{"formula": "amorphous phase of InGaZnO4 (270 K/ps quench)", "case": "O atom (neighbours Ga at 1.82 Å (which has 3 O), Ga at 1.95 Å (5 O), In at 2.12 Å (5 O); 2.63 Å from the defect) at an O vacancy holding two H (charge 0; as two H on metals; the missing O was bonded to 2 Ga and 1 Zn; nearest metals Zn at 1.8 Å, Ga at 2.0 Å, Ga at 2.2 Å, In at 3.6 Å and Zn at 3.7 Å)", "xc": "LAK on r2SCAN geometries", "remark": "such values missed their lab check; a learned potential made the glass; includes a lasting rearrangement of the glass", "¹⁷O quadrupole coupling constant (C_Q) [MHz]": 3.74, "quadrupolar asymmetry parameter ηQ": 0.61}
{"formula": "a-InGaZnO (In:Ga:Zn = 1:3:2)", "case": "O atom (bonded to 2 Ga and 1 Zn; 3.67 Å from the defect) at interstitial H (charge -1; as a hydroxyl; nearest metals Ga at 2.3 Å, Zn at 2.5 Å, Ga at 2.8 Å, Zn at 2.8 Å and Ga at 2.9 Å)", "xc": "HSE06 on r2SCAN geometries", "remark": "such values missed their lab check; a learned potential made the glass; metals trap two of the electrons, and in HSE06 such forms are almost never as stable as charge +1", "¹⁷O quadrupole coupling constant (C_Q) [MHz]": 4.86}
{"formula": "a-InGaZnO (In:Ga:Zn = 5:1:3)", "case": "O atom (bonded to 2 In and 2 Zn at 1.99 to 2.29 Å), defect-free, melt-quenched sample 3", "xc": "HSE06 on r2SCAN geometries", "remark": "such values missed their lab check; a learned potential made the glass", "¹⁷O quadrupole coupling constant (C_Q) [MHz]": 2.35}
{"formula": "amorphous In-Zn-O with In:Zn = 5:1", "case": "O atom (bonded to 4 In at 2.10 to 2.26 Å), defect-free, melt-quenched sample 1", "xc": "HSE06 on r2SCAN geometries", "remark": "such values missed their lab check; a learned potential made the glass", "¹⁷O quadrupole coupling constant (C_Q) [MHz]": -2.77}
{"formula": "a-InGaZnO (In:Ga:Zn = 2:2:1)", "case": "O atom (bonded to 2 In and 2 Zn at 1.97 to 2.19 Å), defect-free, melt-quenched sample 5", "xc": "r2SCAN", "remark": "such values missed their lab check; a learned potential made the glass", "¹⁷O quadrupole coupling constant (C_Q) [MHz]": -3.02, "quadrupolar asymmetry parameter ηQ": 0.71}
{"formula": "a-InGaZnO (In:Ga:Zn = 3:1:2)", "case": "O atom (bonded to 3 In and 1 Zn; 2.60 Å from the defect) at interstitial H (charge -1; as H on metal; nearest metals In at 1.7 Å, Zn at 2.4 Å, Zn at 2.4 Å, Zn at 2.5 Å and In at 2.8 Å)", "xc": "r2SCAN", "remark": "such values missed their lab check; a learned potential made the glass; usually not the lowest form at this charge", "¹⁷O quadrupole coupling constant (C_Q) [MHz]": -1.28, "quadrupolar asymmetry parameter ηQ": 0.56}
{"formula": "a-InGaZnO (In:Ga:Zn = 2:1:1)", "case": "O atom (bonded to 2 In and 1 Zn; 2.65 Å from the defect) at an O vacancy holding one H (charge -1; as H on metal; the missing O was bonded to 2 In and 1 Ga; nearest metals In at 1.9 Å, Ga at 2.1 Å, In at 2.3 Å, Zn at 2.7 Å and Zn at 3.2 Å)", "xc": "LAK on r2SCAN geometries", "remark": "such values missed their lab check; a learned potential made the glass; it may ionize in a larger cell; metals trap two of the electrons, and in HSE06 such forms are almost never as stable as charge +1", "¹⁷O quadrupole coupling constant (C_Q) [MHz]": 4.46}
{"formula": "a-InGaZnO (In:Ga:Zn = 4:1:1)", "case": "O atom (bonded to 3 In and 1 Zn at 2.14 to 2.19 Å) (the lower in coupling of 2 such), defect-free, melt-quenched sample 2", "xc": "HSE06 on r2SCAN geometries", "remark": "such values missed their lab check; a learned potential made the glass", "¹⁷O quadrupole coupling constant (C_Q) [MHz]": 3.62}
{"formula": "amorphous In-Zn-O with In:Zn = 1:1", "case": "O atom (bonded to 2 In and 1 Zn at 1.98 to 2.09 Å), defect-free, melt-quenched sample 2", "xc": "HSE06 on r2SCAN geometries", "remark": "such values missed their lab check; a learned potential made the glass", "¹⁷O quadrupole coupling constant (C_Q) [MHz]": 5.61}
{"formula": "amorphous In-Ga-Zn oxide (In:Ga:Zn = 1:2:1)", "case": "O atom (bonded to 1 In, 2 Ga and 1 Zn at 1.91 to 2.28 Å), defect-free, quenched sample 1", "xc": "r2SCAN", "remark": "such values missed their lab check; a learned potential made the glass", "¹⁷O quadrupole coupling constant (C_Q) [MHz]": 2.20, "quadrupolar asymmetry parameter ηQ": 0.66}
{"formula": "amorphous In-Zn oxide (In:Zn = 2:1)", "case": "O atom (bonded to 4 In; 3.08 Å from the defect) at an O vacancy holding two H (charge 0; as two H on metals; the missing O was bonded to 4 In; nearest metals In at 2.1 Å, In at 2.2 Å, In at 2.7 Å, In at 3.0 Å and In at 3.5 Å)", "xc": "r2SCAN", "remark": "such values missed their lab check; a learned potential made the glass; the structure isn't a minimum in HSE06", "¹⁷O quadrupole coupling constant (C_Q) [MHz]": -2.18, "quadrupolar asymmetry parameter ηQ": 0.47}
{"formula": "amorphous Ga-Zn-O with Ga:Zn = 1:1", "case": "O atom (bonded to 1 Ga and 3 Zn at 1.87 to 2.12 Å), defect-free, melt-quenched sample 1", "xc": "r2SCAN with semicore states", "remark": "such values missed their lab check; a learned potential made the glass", "¹⁷O quadrupole coupling constant (C_Q) [MHz]": 2.24}
{"formula": "amorphous In-Ga-O with In:Ga = 2:1", "case": "O atom (of a hydroxyl; neighbours Ga at 1.98 Å (which has 3 O), In at 2.28 Å (5 O), In at 2.30 Å (6 O); H at 1.009 Å; 1.01 Å from the defect) at interstitial H (charge -1; as a hydroxyl; nearest metals Ga at 2.4 Å, In at 2.7 Å, In at 2.8 Å, In at 2.8 Å and In at 3.2 Å)", "xc": "HSE06 on r2SCAN geometries", "remark": "such values missed their lab check; a learned potential made the glass; it may ionize in a larger cell; metals trap two of the electrons, and in HSE06 such forms are almost never as stable as charge +1; the sign means little, as η is near 1", "¹⁷O quadrupole coupling constant (C_Q) [MHz]": 4.21, "quadrupolar asymmetry parameter ηQ": 0.80}
{"formula": "a-InGaZnO (In:Ga:Zn = 4:2:3)", "case": "O atom (neighbours Ga at 1.92 Å (which has 3 O), Ga at 1.92 Å (4 O), Zn at 1.99 Å (4 O), In at 2.36 Å (6 O); 2.85 Å from the defect) at an O vacancy holding one H (charge -1; as H on metal; the missing O was bonded to 1 In, 1 Ga and 2 Zn; nearest metals Ga at 1.7 Å, Zn at 2.1 Å, In at 2.5 Å, Zn at 2.9 Å and Zn at 3.5 Å)", "xc": "r2SCAN", "remark": "such values missed their lab check; a learned potential made the glass; it may ionize in a larger cell; metals trap two of the electrons, and in HSE06 such forms are almost never as stable as charge +1", "¹⁷O quadrupole coupling constant (C_Q) [MHz]": 4.33, "quadrupolar asymmetry parameter ηQ": 0.74}
{"formula": "a-InGaZnO (In:Ga:Zn = 1:1:2)", "case": "O atom (bonded to 2 In and 2 Zn; 2.96 Å from the defect) at an O vacancy holding one H (charge +1; as H on metal; the missing O was bonded to 2 In and 2 Zn; nearest metals Zn at 1.8 Å, In at 2.1 Å, In at 2.3 Å, Zn at 2.5 Å and In at 3.1 Å)", "xc": "HSE06 on r2SCAN geometries", "remark": "such values missed their lab check; a learned potential made the glass", "¹⁷O quadrupole coupling constant (C_Q) [MHz]": -4.12}
{"formula": "a-InGaZnO (In:Ga:Zn = 2:1:2)", "case": "O atom (bonded to 2 In and 2 Zn; 3.92 Å from the defect) at an O vacancy holding one H (charge -1; as H on metal; the missing O was bonded to 2 Ga and 1 Zn; nearest metals Zn at 1.7 Å, Ga at 1.8 Å, Ga at 2.6 Å, Zn at 2.9 Å and In at 3.2 Å)", "xc": "HSE06 on r2SCAN geometries", "remark": "such values missed their lab check; a learned potential made the glass; it may ionize in a larger cell; metals trap two of the electrons, and in HSE06 such forms are almost never as stable as charge +1; includes a lasting rearrangement of the glass", "¹⁷O quadrupole coupling constant (C_Q) [MHz]": 2.47}